DFT results

crystal & symmetry & functional & remark & E$_{mix}$ (ref. Cd$_2$SeSO$_8$ and Cu$_2$SeSO$_8$, both Amm2) [meV atom⁻¹] \\
\hline
CdCuSeSO8 & Cm & LDA & doubtful: it includes the strain energy of another functional's geometry & 8.745 \\